DFT-HSE06 gives Ca4WSb4O13 in P4/m a calculated minimum vertical gap between the valence and conduction bands of 2.51 eV.
r²SCAN+rVV10 gives AlI3 (aluminum iodide) in P2_1/c a total magnetic moment per atom of 0.00 Bohr magnetons per atom.
DFT-r2SCAN gives ScZr11N16 in Cm a ΔHf of -1.74 eV atom⁻¹.
DFT-r2SCAN predicts that ScCo2Sb in Fm-3m has a ρ of 8.00 g/cm3, an energy above the lowest-energy combination of other phases of 144 meV per atom, a cohesive energy Ec of 4.42 eV atom⁻¹ and a total density of states (TDOS) at EF of 0.16 per eV per atom.
r²SCAN+U predicts that AcFeGe2O7 in P3_121 has a site magnetic moment (max.) of 3.98 μB, a net magnetization of 0.00 T and an E(lowest non-FM order) − E(FM) of -42 meV per magnetic atom.
HSE06 with spin-orbit coupling predicts that ottemannite Sn2S3 in Pnma has an offset of the lowest direct bandgap above the fundamental bandgap (HSE06 hybrid functional with spin–orbit interaction) of 0.07 eV and a SOC-induced band gap narrowing (HSE06) of 0.01 eV.
r²SCAN+rVV10 predicts that KGa3F8 in P4/nmm has a ΔHf of -2.79 eV atom⁻¹.
DFT-r2SCAN gives Sr3U2N6 in C2/m a ρ of 7.17 g/cm3, an energy above the lowest-energy combination of other phases of 123 meV per atom and a cohesive energy Ec of 5.33 eV atom⁻¹.
DFT-r2SCAN gives RbIn4 in I4/mmm a total magnetic moment per atom of 0.00 Bohr magnetons per atom.
a learned potential, on a structure that the potential relaxed and DFT didn't predicts that Mg9Be in Pnma has a MLIP-relaxed volume (no DFT relaxation) of 21.52 Å3/atom, a MLIP formation energy (MLIP-relaxed structure, no DFT relaxation) of 0.105 eV atom⁻¹ and a ML-potential decomposition energy (negative if stable, structure relaxed by the potential and not by DFT) of 105 meV per atom.
r²SCAN+rVV10 predicts that YRhTe in F-43m has a ΔHf of -1.25 eV atom⁻¹.
the study of doping limits (r²SCAN+rVV10, against HSE06's band edges) gives cubic BAs in F-43m a p-type Fermi-level pinning energy above the valence-band maximum of -1.02 eV and an n-type doping limit below the CBM of -0.21 eV.
DFT-r2SCAN predicts that NaLi2Ga4SbTe6 in P1 has a V/N of 30.9 Å3/atom.
DFT-r2SCAN predicts that Ac3BeN3 in P4/mmm has a B0 of 103 GPa.
DFT-r2SCAN gives Hf3PbC2Bi in P2/m a ρ of 11.74 g/cm3, an energy above the lowest-energy combination of other phases of 13 meV per atom, a cohesive energy Ec of 6.39 eV atom⁻¹ and a total density of states (TDOS) at EF of 0.18 per eV per atom.
DFT-r2SCAN gives HoIrSn in P-62m a V/N of 20.7 Å3/atom.
DFT-r2SCAN gives MoSb2O8 in P2/c a total magnetic moment per atom of 0.00 Bohr magnetons per atom.
DFT-r2SCAN predicts that Y9Hf10N20 in P-1 has a V/N of 13.1 Å3/atom.
DFT-r2SCAN predicts that the (10-11) surface of Ir2B in P63/mmc has a surface energy σ of 2.17 J/m2.
DFT-r2SCAN gives the KLi2VS4(110) surface in I-42m a surface energy σ of 0.30 J/m2.
DFT-r2SCAN predicts that the LuGaZrSn4O13(201) surface in C2/m (remark: may be polar) has a surface energy σ of 1.30 J/m2.
r²SCAN+rVV10 predicts that Ca7YCu6O12Cl4 in Amm2 has a ΔHf of -2.29 eV atom⁻¹.
r²SCANh predicts that KBa7Bi3Se3 in R3 has a ΔHf of -1.63 eV atom⁻¹.
DFT-r2SCAN gives a (0001)-oriented surface of Hg (mercury) in P6/mmm a surface energy σ of 0.28 J/m2.